Computed values

BaHCl (space group P4/nmm), electrons
functional: HSE06 + SOC
Seebeck coefficient at 600 K and a carrier concentration of 1e+18 cm⁻³: -508 uV/K
Seebeck coefficient at 600 K and a carrier concentration of 1e+19 cm⁻³: -312 uV/K
Seebeck coefficient at 600 K and a carrier concentration of 1e+20 cm⁻³: -134 uV/K

Ba2HfSnO6 (space group Fm-3m), holes
functional: r2SCAN + SOC
Seebeck coefficient at 600 K and a carrier concentration of 1e+18 cm⁻³: 810 uV/K
Seebeck coefficient at 600 K and a carrier concentration of 1e+19 cm⁻³: 612 uV/K
Seebeck coefficient at 600 K and a carrier concentration of 1e+20 cm⁻³: 413 uV/K
Seebeck coefficient at 600 K and a carrier concentration of 1e+21 cm⁻³: 216 uV/K

MoO₃ (space group Pnma, #62), mobile electrons
functional: r2SCAN + SOC
Seebeck coefficient at 600 K and a carrier concentration of 1e+18 cm⁻³: -689 uV/K
Seebeck coefficient at 600 K and a carrier concentration of 1e+19 cm⁻³: -491 uV/K
Seebeck coefficient at 600 K and a carrier concentration of 1e+20 cm⁻³: -294 uV/K
Seebeck coefficient at 600 K and a carrier concentration of 1e+21 cm⁻³: -107 uV/K

HfS₂ (space group P6₃/mmc, #194), p-type conduction
functional: HSE06 + SOC
Seebeck coefficient at 600 K and a carrier concentration of 1e+18 cm⁻³: 684 uV/K
Seebeck coefficient at 600 K and a carrier concentration of 1e+19 cm⁻³: 486 uV/K
Seebeck coefficient at 600 K and a carrier concentration of 1e+20 cm⁻³: 291 uV/K
Seebeck coefficient at 600 K and a carrier concentration of 1e+21 cm⁻³: 108 uV/K

ScLaO₂S (space group P4mm, #99), mobile electrons
functional: HSE06 + SOC
Seebeck coefficient at 600 K and a carrier concentration of 1e+18 cm⁻³: -628 uV/K
Seebeck coefficient at 600 K and a carrier concentration of 1e+19 cm⁻³: -431 uV/K
Seebeck coefficient at 600 K and a carrier concentration of 1e+20 cm⁻³: -242 uV/K
Seebeck coefficient at 600 K and a carrier concentration of 1e+21 cm⁻³: -115 uV/K

SnZnO₂ (space group C2/m, #12), p-type conduction
functional: HSE06 + SOC
Seebeck coefficient at 600 K and a carrier concentration of 1e+18 cm⁻³: 755 uV/K
Seebeck coefficient at 600 K and a carrier concentration of 1e+19 cm⁻³: 557 uV/K
Seebeck coefficient at 600 K and a carrier concentration of 1e+20 cm⁻³: 358 uV/K
Seebeck coefficient at 600 K and a carrier concentration of 1e+21 cm⁻³: 161 uV/K

ordered Sb₂Se₁.₅S₁.₅ (space group P2₁/m, #11), p-type conduction
functional: HSE06 + SOC
Seebeck coefficient at 600 K and a carrier concentration of 1e+18 cm⁻³: 662 uV/K
Seebeck coefficient at 600 K and a carrier concentration of 1e+19 cm⁻³: 464 uV/K
Seebeck coefficient at 600 K and a carrier concentration of 1e+20 cm⁻³: 272 uV/K
Seebeck coefficient at 600 K and a carrier concentration of 1e+21 cm⁻³: 115 uV/K

WYN₃ (space group R3c, #161), p-type conduction
functional: r2SCAN + SOC
Seebeck coefficient at 600 K and a carrier concentration of 1e+18 cm⁻³: 782 uV/K
Seebeck coefficient at 600 K and a carrier concentration of 1e+19 cm⁻³: 584 uV/K
Seebeck coefficient at 600 K and a carrier concentration of 1e+20 cm⁻³: 387 uV/K
Seebeck coefficient at 600 K and a carrier concentration of 1e+21 cm⁻³: 201 uV/K

GaAuBa (space group P2₁3, #198), p-type conduction
functional: r2SCAN + SOC
remark: The undoped crystal's own electrons and holes change the coefficient by 10 μV/K or more up to 10²¹ per cm³ at 300 K, up to 10²¹ at 600 K and up to 10²¹ at 900 K, and the second set's often at heavier doping and lower temperature too. Those values hang on the overlap, and on giving electrons and holes the same relaxation time. r2SCAN can close a real gap. HSE06 gives these bands no gap
Seebeck coefficient at 600 K and a carrier concentration of 1e+18 cm⁻³: 24 uV/K
Seebeck coefficient at 600 K and a carrier concentration of 1e+19 cm⁻³: 25 uV/K
Seebeck coefficient at 600 K and a carrier concentration of 1e+20 cm⁻³: 26 uV/K
Seebeck coefficient at 600 K and a carrier concentration of 1e+21 cm⁻³: 34 uV/K

Mg₂CaF₆ (space group C2/m, #12), mobile electrons
functional: r2SCAN + SOC
Seebeck coefficient at 600 K and a carrier concentration of 1e+18 cm⁻³: -515 uV/K
Seebeck coefficient at 600 K and a carrier concentration of 1e+19 cm⁻³: -319 uV/K
Seebeck coefficient at 600 K and a carrier concentration of 1e+20 cm⁻³: -140 uV/K

Nb₂SrBa₃O₉ (space group P6₃/mmc, #194), mobile electrons
functional: r2SCAN + SOC
Seebeck coefficient at 600 K and a carrier concentration of 1e+18 cm⁻³: -752 uV/K
Seebeck coefficient at 600 K and a carrier concentration of 1e+19 cm⁻³: -554 uV/K
Seebeck coefficient at 600 K and a carrier concentration of 1e+20 cm⁻³: -356 uV/K
Seebeck coefficient at 600 K and a carrier concentration of 1e+21 cm⁻³: -165 uV/K

MgCsI₃ (space group P6₃/mmc, #194), mobile electrons
functional: r2SCAN + SOC
Seebeck coefficient at 600 K and a carrier concentration of 1e+18 cm⁻³: -557 uV/K
Seebeck coefficient at 600 K and a carrier concentration of 1e+19 cm⁻³: -360 uV/K
Seebeck coefficient at 600 K and a carrier concentration of 1e+20 cm⁻³: -178 uV/K
Seebeck coefficient at 600 K and a carrier concentration of 1e+21 cm⁻³: -56 uV/K

YB2C2 (space group P4/mbm), electrons
functional: r2SCAN + SOC
remark: The undoped crystal's own electrons and holes change the coefficient by 10 μV/K or more up to 10²⁰ per cm³ at 300 K, up to 10²¹ at 600 K and up to 10²¹ at 900 K, and the second set's often at heavier doping and lower temperature too. Those values hang on the overlap, and on giving electrons and holes the same relaxation time. r2SCAN can close a real gap. HSE06 gives these bands no gap
Seebeck coefficient at 600 K and a carrier concentration of 1e+18 cm⁻³: -10 uV/K
Seebeck coefficient at 600 K and a carrier concentration of 1e+19 cm⁻³: -10 uV/K
Seebeck coefficient at 600 K and a carrier concentration of 1e+20 cm⁻³: -9 uV/K
Seebeck coefficient at 600 K and a carrier concentration of 1e+21 cm⁻³: -8 uV/K

AuAgP₃ (space group C2/m, #12), mobile electrons
functional: HSE06 + SOC
Seebeck coefficient at 600 K and a carrier concentration of 1e+18 cm⁻³: -432 uV/K
Seebeck coefficient at 600 K and a carrier concentration of 1e+19 cm⁻³: -245 uV/K
Seebeck coefficient at 600 K and a carrier concentration of 1e+20 cm⁻³: -91 uV/K

AgCuAl2Te4 (space group I-4), holes
functional: r2SCAN + SOC
Seebeck coefficient at 600 K and a carrier concentration of 1e+18 cm⁻³: 579 uV/K
Seebeck coefficient at 600 K and a carrier concentration of 1e+19 cm⁻³: 383 uV/K
Seebeck coefficient at 600 K and a carrier concentration of 1e+20 cm⁻³: 204 uV/K
Seebeck coefficient at 600 K and a carrier concentration of 1e+21 cm⁻³: 80 uV/K

AuLaBaTe₃ (space group Cmcm, #63), mobile electrons
functional: HSE06 + SOC
Seebeck coefficient at 600 K and a carrier concentration of 1e+18 cm⁻³: -564 uV/K
Seebeck coefficient at 600 K and a carrier concentration of 1e+19 cm⁻³: -366 uV/K
Seebeck coefficient at 600 K and a carrier concentration of 1e+20 cm⁻³: -178 uV/K
Seebeck coefficient at 600 K and a carrier concentration of 1e+21 cm⁻³: -57 uV/K

Sr₆SeS₅ (space group C2/m, #12), mobile electrons
functional: r2SCAN + SOC
Seebeck coefficient at 600 K and a carrier concentration of 1e+18 cm⁻³: -586 uV/K
Seebeck coefficient at 600 K and a carrier concentration of 1e+19 cm⁻³: -388 uV/K
Seebeck coefficient at 600 K and a carrier concentration of 1e+20 cm⁻³: -199 uV/K
Seebeck coefficient at 600 K and a carrier concentration of 1e+21 cm⁻³: -57 uV/K

BaSbO₄B (space group Pnma, #62), p-type conduction
functional: r2SCAN + SOC
Seebeck coefficient at 600 K and a carrier concentration of 1e+18 cm⁻³: 790 uV/K
Seebeck coefficient at 600 K and a carrier concentration of 1e+19 cm⁻³: 591 uV/K
Seebeck coefficient at 600 K and a carrier concentration of 1e+20 cm⁻³: 392 uV/K
Seebeck coefficient at 600 K and a carrier concentration of 1e+21 cm⁻³: 190 uV/K

Ca₄LiB₃N₆ (space group Im3̄m, #229), mobile electrons
functional: HSE06 + SOC
Seebeck coefficient at 600 K and a carrier concentration of 1e+18 cm⁻³: -468 uV/K
Seebeck coefficient at 600 K and a carrier concentration of 1e+19 cm⁻³: -274 uV/K
Seebeck coefficient at 600 K and a carrier concentration of 1e+20 cm⁻³: -107 uV/K

Na2Zn2Si2O7 (space group Ama2), holes
functional: r2SCAN + SOC
Seebeck coefficient at 600 K and a carrier concentration of 1e+18 cm⁻³: 804 uV/K
Seebeck coefficient at 600 K and a carrier concentration of 1e+19 cm⁻³: 605 uV/K
Seebeck coefficient at 600 K and a carrier concentration of 1e+20 cm⁻³: 407 uV/K
Seebeck coefficient at 600 K and a carrier concentration of 1e+21 cm⁻³: 208 uV/K

tetragonal scheelite VBiO₄, mobile electrons
functional: r2SCAN + SOC
Seebeck coefficient at 600 K and a carrier concentration of 1e+18 cm⁻³: -745 uV/K
Seebeck coefficient at 600 K and a carrier concentration of 1e+19 cm⁻³: -547 uV/K
Seebeck coefficient at 600 K and a carrier concentration of 1e+20 cm⁻³: -349 uV/K
Seebeck coefficient at 600 K and a carrier concentration of 1e+21 cm⁻³: -154 uV/K

Au₂MgF₈ (space group P2₁/c, #14), mobile electrons
functional: HSE06 + SOC
Seebeck coefficient at 600 K and a carrier concentration of 1e+18 cm⁻³: -766 uV/K
Seebeck coefficient at 600 K and a carrier concentration of 1e+19 cm⁻³: -568 uV/K
Seebeck coefficient at 600 K and a carrier concentration of 1e+20 cm⁻³: -370 uV/K
Seebeck coefficient at 600 K and a carrier concentration of 1e+21 cm⁻³: -171 uV/K

Ba2Zn2O2TeSe (space group P3m1), holes
functional: r2SCAN + SOC
Seebeck coefficient at 600 K and a carrier concentration of 1e+18 cm⁻³: 487 uV/K
Seebeck coefficient at 600 K and a carrier concentration of 1e+19 cm⁻³: 289 uV/K
Seebeck coefficient at 600 K and a carrier concentration of 1e+20 cm⁻³: 103 uV/K

ordered PbZr₀.₅Ti₀.₅O₃ (space group Cm, #8), p-type conduction
functional: r2SCAN + SOC
Seebeck coefficient at 600 K and a carrier concentration of 1e+18 cm⁻³: 567 uV/K
Seebeck coefficient at 600 K and a carrier concentration of 1e+19 cm⁻³: 371 uV/K
Seebeck coefficient at 600 K and a carrier concentration of 1e+20 cm⁻³: 200 uV/K
Seebeck coefficient at 600 K and a carrier concentration of 1e+21 cm⁻³: 108 uV/K

IrNbSi (space group Pnma, #62), mobile electrons
functional: HSE06 + SOC
Seebeck coefficient at 600 K and a carrier concentration of 1e+18 cm⁻³: -4 uV/K
Seebeck coefficient at 600 K and a carrier concentration of 1e+19 cm⁻³: -4 uV/K
Seebeck coefficient at 600 K and a carrier concentration of 1e+20 cm⁻³: -4 uV/K
Seebeck coefficient at 600 K and a carrier concentration of 1e+21 cm⁻³: -9 uV/K

Cu2HgSnSeS3 (space group Cm), holes
functional: HSE06 + SOC
Seebeck coefficient at 600 K and a carrier concentration of 1e+18 cm⁻³: 636 uV/K
Seebeck coefficient at 600 K and a carrier concentration of 1e+19 cm⁻³: 455 uV/K
Seebeck coefficient at 600 K and a carrier concentration of 1e+20 cm⁻³: 266 uV/K
Seebeck coefficient at 600 K and a carrier concentration of 1e+21 cm⁻³: 110 uV/K

WSr₃O₆ (space group C2/m, #12), mobile electrons
functional: HSE06 + SOC
Seebeck coefficient at 600 K and a carrier concentration of 1e+18 cm⁻³: -664 uV/K
Seebeck coefficient at 600 K and a carrier concentration of 1e+19 cm⁻³: -467 uV/K
Seebeck coefficient at 600 K and a carrier concentration of 1e+20 cm⁻³: -280 uV/K
Seebeck coefficient at 600 K and a carrier concentration of 1e+21 cm⁻³: -132 uV/K

Ge5SeS4 (space group C2/m), electrons
functional: r2SCAN + SOC
remark: The undoped crystal's own electrons and holes change the coefficient by 10 μV/K or more up to 10¹⁹ per cm³ at 300 K, up to 10¹⁹ at 600 K and up to 10²⁰ at 900 K, and the second set's often at heavier doping and lower temperature too. Those values, of which some even have their sign reversed, hang on the gap, and on giving electrons and holes the same relaxation time. r2SCAN usually makes a gap too narrow. HSE06 gives these bands a gap of 0.14 eV
Seebeck coefficient at 600 K and a carrier concentration of 1e+18 cm⁻³: 31 uV/K
Seebeck coefficient at 600 K and a carrier concentration of 1e+19 cm⁻³: -67 uV/K
Seebeck coefficient at 600 K and a carrier concentration of 1e+20 cm⁻³: -169 uV/K
Seebeck coefficient at 600 K and a carrier concentration of 1e+21 cm⁻³: -80 uV/K

LiMo₂O₉As (space group Pmmn, #59), p-type conduction
functional: HSE06 + SOC
Seebeck coefficient at 600 K and a carrier concentration of 1e+18 cm⁻³: 799 uV/K
Seebeck coefficient at 600 K and a carrier concentration of 1e+19 cm⁻³: 601 uV/K
Seebeck coefficient at 600 K and a carrier concentration of 1e+20 cm⁻³: 403 uV/K
Seebeck coefficient at 600 K and a carrier concentration of 1e+21 cm⁻³: 209 uV/K

Sr3In5 (space group Cmcm), electrons
functional: HSE06 + SOC
Seebeck coefficient at 600 K and a carrier concentration of 1e+18 cm⁻³: 12 uV/K
Seebeck coefficient at 600 K and a carrier concentration of 1e+19 cm⁻³: 12 uV/K
Seebeck coefficient at 600 K and a carrier concentration of 1e+20 cm⁻³: 13 uV/K
Seebeck coefficient at 600 K and a carrier concentration of 1e+21 cm⁻³: 22 uV/K

orthorhombic CaCl2 (space group Pnnm), holes
functional: HSE06 + SOC
Seebeck coefficient at 600 K and a carrier concentration of 1e+18 cm⁻³: 822 uV/K
Seebeck coefficient at 600 K and a carrier concentration of 1e+19 cm⁻³: 624 uV/K
Seebeck coefficient at 600 K and a carrier concentration of 1e+20 cm⁻³: 427 uV/K
Seebeck coefficient at 600 K and a carrier concentration of 1e+21 cm⁻³: 240 uV/K

ZnBaOTe (space group P6₃mc, #186), p-type conduction
functional: HSE06 + SOC
Seebeck coefficient at 600 K and a carrier concentration of 1e+18 cm⁻³: 527 uV/K
Seebeck coefficient at 600 K and a carrier concentration of 1e+19 cm⁻³: 331 uV/K
Seebeck coefficient at 600 K and a carrier concentration of 1e+20 cm⁻³: 148 uV/K
Seebeck coefficient at 600 K and a carrier concentration of 1e+21 cm⁻³: 43 uV/K